{"compound": "molybdenum diselenide", "system": "2D form, uniaxial strain of +2.4% in the sheet plane, transverse to the shortest primitive vector, no Poisson relaxation", "method": "PBEsol", "electron effective mass [electron masses]": 0.50}
{"compound": "InAlN2", "space_group": "P3m1", "system": "+3% uniaxial strain along [0001], other dimensions held", "method": "PBE", "lowest optical phonon at the zone centre (negative if imaginary) [cm⁻¹]": 143.9}